Calculated properties

At the HSE06 + Boltzmann transport with a constant mean free path level, Ba5Ga5Pb intermetallic [#187] (r2SCAN structure) (remark: not checked against measurements) shows a transverse orbital magnetoresistance Δρ/ρ (averaged over three axes, with field times mean free path at 100 T nm) of 1.6 %, a transverse orbital magnetoresistance Δρ/ρ (averaged over three axes, with field times mean free path at 1000 T nm) of 43 %, a longitudinal orbital magnetoresistance Δρ/ρ (averaged over three axes, with field times mean free path at 100 T nm) of 0.58 % and a longitudinal orbital magnetoresistance Δρ/ρ (averaged over three axes, with field times mean free path at 1000 T nm) of 9.6 %.
According to r2SCAN-D4//ωB97X-D3(BJ), the gas-phase ion-pair dissociation e⁻ + SOF3 → SOF2⁺ + F⁻ + e⁻ (remark: not checked against measurements) has a thermochemical threshold energy at 0 K of 9.92 eV.
At the GGA-PBEsol level, Mo/Mo(110), single adatom at a close-packed step with alternating Mo and Ag edge atoms (remark: the same calculation in r2SCAN+rVV10 missed its lab check on metal adatoms; the adatom is metastable, as it's lower once it enters or rearranges the surface; the added element's arrangement is assumed) shows an adsorption energy at the step's foot, from the free atom (negative if bound) of -6.608 eV.
According to ωB97M-V//ωB97X-D3(BJ), the breakup of the free negative ion FeI2(CO)⁻ into FeI(CO)⁻ and I fragments (remark: not checked against measurements; spin-contaminated) has a dissociation energy at 0 K of 3.51 eV.
At the rev-vdW-DF2//r2SCAN+rVV10 level, the etch step (*Si)2(*SiI)SiI + I2(g) → (*Si)2SiI2 + *SiI2 (I2 breaking the Si-Si dimer bond) on Si(100)-(2×1), with one I on each dimer atom (1.18 nm² cell) (remark: not checked against measurements; a ligand bridges two atoms, which the equation doesn't show; includes the strain of a crowded layer; other bonds change too) shows a reaction energy (from the separated reactants to the product) of 1.86 eV.
According to GGA-PBEsol, B at an interstitial site in wurtzite aluminum nitride [#186] (in the lowest form on its migration path) (remark: not checked against measurements) has a relaxation volume (charge +3, Fermi level at the valence band top) of 9.1 Å³ and a relaxation volume (charge +3, Fermi level at the conduction band bottom) of 28.9 Å³.
According to RPBE//rev-vdW-DF2, the elementary step CH3CC* → CH3C* + C* on Mo3Si(110) with Si termination has an activation barrier from the adsorbed reactant of 1.58 eV.
At the r2SCAN+rVV10 level, an O atom (in ClMoO2; bonded to Mo) of the adsorbed product of the step MoO2Cl2 → MoO2Cl* + Cl* on pristine (010) facet of β-phase Ga2O3 (coverage 0.73 per nm²) (remark: the surface is metastable, as it has a lower form; the product may have lower forms) shows a bond length O-Mo of 1.67 Å and a height above the adsorbate-free surface's top heavy atom of 2.9 Å.
According to RPBE//rev-vdW-DF2, the cyclo[CH(SiI)CHCHCHCH](a) → Cp(a) + SiI(a) step on a NiSi2(111) slab with Si termination (remark: not checked against measurements) has a reaction energy (each species adsorbed separately) of 0.07 eV.
According to transition-state theory with Eckart tunneling on PBE0-D3(BJ)//ωB97X-D3(BJ), the gas-phase reaction RuO4 + Si(OH)2(OSiH3)2 → RuO3(OSi(OH)(OSiH3)2)(OH) (second reactant: a molecular model of a geminal silanol; surface modeled: silica) (remark: not checked against measurements) has a log10 of the rate constant in cm³ molecule⁻¹ s⁻¹ (100 °C, high-pressure limit) of -30.4, a log10 of the rate constant in cm³ molecule⁻¹ s⁻¹ (200 °C, high-pressure limit) of -27.2, a log10 of the rate constant in cm³ molecule⁻¹ s⁻¹ (300 °C, high-pressure limit) of -25.1 and a log10 of the rate constant in cm³ molecule⁻¹ s⁻¹ (400 °C, high-pressure limit) of -23.6.
According to r²SCAN, ruthenium aluminide (RuAl) [#221] (in biaxial tension in (100), equal strains in the plane, free along its normal) (remark: run without spin, though a magnetic state lies lower at the highest stress; past the first instability in r2SCAN) has a shortest Ru-Al distance (among the unstrained crystal's neighbours, at the highest stress) of 2.79 Å and a longest Ru-Al distance (among the unstrained crystal's neighbours, at the highest stress) of 2.79 Å.
At the HSE06 (relaxed in HSE06) level, substitutional N at the O site in a-InGaZnO with In:Ga:Zn = 4:2:3 (remark: a learned potential made the glass; not checked against measurements, and a related check on crystals missed) shows a standard deviation over sites of the transition level (+1/-1) of 0.18 eV, a standard deviation over sites of the transition level (+1/0) of 0.22 eV, a standard deviation over sites of the transition level (0/-1) of 0.37 eV, a standard deviation over sites of the transition level above valence band (+1/-1) of 0.20 eV, a standard deviation over sites of the transition level above valence band (+1/0) of 0.23 eV and a standard deviation over sites of the transition level above valence band (0/-1) of 0.38 eV.
At the r2SCAN+rVV10 level, a shorted capacitor of wurtzite Al0.67Sc0.33N (0001) between Pt(111) electrodes (10 cation planes thick, ordered alloy with zigzag chains of the rarer cation, fcc Pt strained to fit the film, abrupt single-domain model, at the interface that the polarization points toward) (remark: not checked against measurements) shows an areal density of contacts from the film's Al to the electrode's Pt of 7.2 per nm², a shortest length of contacts from the film's Al to the electrode's Pt of 2.53 Å, a mean length of contacts from the film's Al to the electrode's Pt of 2.54 Å, an areal density of contacts from the film's Sc to the electrode's Pt of 14.5 per nm², a shortest length of contacts from the film's Sc to the electrode's Pt of 2.70 Å and a mean length of contacts from the film's Sc to the electrode's Pt of 3.13 Å.
At the scalar-relativistic Hartree-Fock level, an isolated neutral Kr–Xe atom pair (lowest electronic state found, relative to the separate atoms) (remark: the same calculation in r2SCAN missed its lab check on noble gases' repulsion below 80 eV) shows an interaction energy (1.3 Å apart) of 95.02 eV, an interaction energy (1.4 Å apart) of 69.51 eV, an interaction energy (1.5 Å apart) of 51.46 eV, an interaction energy (1.6 Å apart) of 38.89 eV, an interaction energy (1.8 Å apart) of 23.10 eV and an interaction energy (2 Å apart) of 13.66 eV.
At the LAK level, barium gold antimonide (BaAu2Sb2) [#11] (r2SCAN structure, axes b < a < c) (remark: without dispersion, so weakly bound layers or chains may lie too far apart) shows a product ρλ of resistivity and mean free path (constant mean free path, from the conductivity's mean over directions) of 23.5 ×10⁻¹⁶ Ω m².
According to HSE06 ΔSCF on r2SCAN geometries, a Ga atom (neighbours O at 1.83, 1.86 and 1.86 Å; H at 1.63 Å; nearest metal Zn at 2.90 Å; 1.63 Å from the defect) at an O vacancy holding one H (charge +1; as H on metal; the missing O was bonded to 2 In, 1 Ga and 1 Zn; nearest metals Ga at 1.8 Å, In at 2.2 Å, In at 2.3 Å, Zn at 2.4 Å and In at 3.6 Å) in a-InGaZnO4 obtained at a quenching rate of 270 K ps⁻¹ (remark: not checked against measurements; a learned potential made the glass; without the cell's charged background, about 0.2 eV higher per unit of positive charge) has a core-level Ga 2p binding-energy shift (relative to its element's mean in the defect-free film) of 0.08 eV.
At the PBE0-D3(BJ) level, gaseous Ta(NMe2)2 shows an energy of the quartet relative to the doublet of 11.8 kJ/mol.
According to PBEsol ΔSCF on r2SCAN+rVV10 geometries, a surface Ru atom (bonded to H and 9 Ru, and to C of the adsorbate; level with the adsorbate-free surface's top heavy atom) beside intact adsorbed MeCHO on bare Ru(0001) (coverage 0.99 per nm²) (remark: at best metastable, as a reacted form is lower) has a core-level Ru 3d5/2 binding energy (from the Fermi level, calibrated to one measured line) of 279.81 eV and a core-level Ru 3d5/2 binding-energy shift (relative to the substrate's own line) of -0.18 eV.
According to HSE06-D3(BJ)//r2SCAN+rVV10, the reaction O-H* + In(NMe2)3 → O-In(NMe2)2* + HNMe2 (first ligand exchange) on hydroxylated rutile SnO2(110) with 4.7 terminal OH and 4.7 μ-OH per nm² (1.29 nm² cell) (remark: r2SCAN+rVV10 missed its lab check on barriers; no saddle was found; sensitive to the slab's thickness) has an overall barrier (largest rise from any state to a later one, desorption included) of 1.39 eV.
At the RPBE on rescaled r2SCAN geometries level, an unsupported (110) film with a thickness of 0.76 nm, made of copper (Cu) [#225] (6 atomic layers, with 5.5 H atoms/nm² adsorbed in an ordered layer on the top face) (remark: this method missed its lab check on elements' work functions) shows a work function (mean of the top and bottom faces) of 4.49 eV.
According to transition-state theory on ωB97M-V//PBE0-D3(BJ), the gas-phase reaction GaH2(vinyl) → GaH3 + C2H2 (remark: not checked against measurements) has a log10 of the high-pressure rate constant in s⁻¹ (200 °C) of -9.9, a log10 of the high-pressure rate constant in s⁻¹ (300 °C) of -5.8 and a log10 of the high-pressure rate constant in s⁻¹ (400 °C) of -3.0.
According to RPBE on rescaled r2SCAN geometries, a free-standing 0.78 nm diameter [001] nanowire of TiAl [P4/mmm] (indices of the four-atom cell, 12 atoms per repeat, as Al6Ti6) (remark: this method missed its lab check on elements' work functions) has a work function of 3.33 eV.
According to RPBE//rev-vdW-DF2, the reaction Co(CH2CHCH2)* → Co(CH2CHCH)* + H* on Al/Co-terminated CoAl(110) (remark: the program warned about an electronic state) has an activation barrier from the adsorbed reactant of 0.75 eV.
At the transition-state theory on rev-vdW-DF2//r2SCAN+rVV10 level, the reaction O-Hf(C5H5)(NMe2)2* + O3 → O-Hf(NMe2)2(C5H5O3)* (oxidant's insertion; following O-H* + HfCp(NMe2)3 → O-Hf(C5H5)(NMe2)2* + HNMe2; the grafted Hf is bonded to one O of the surface) on α-cristobalite SiO2(101) with 4.9 single Si-OH groups per nm² (1.63 nm² cell) (remark: not checked against measurements; a lower path may exist; a spin crossing wasn't calculated; one determinant describes ozone poorly) shows a log10 of the rate of crossing the barrier in s⁻¹ (from the gas at 1 Torr, per free site, 100 °C) of 2.9, a log10 of the rate of crossing the barrier in s⁻¹ (from the gas at 1 Torr, per free site, 200 °C) of 2.5, a log10 of the rate of crossing the barrier in s⁻¹ (from the gas at 1 Torr, per free site, 300 °C) of 2.2 and a log10 of the rate of crossing the barrier in s⁻¹ (from the gas at 1 Torr, per free site, 400 °C) of 2.1.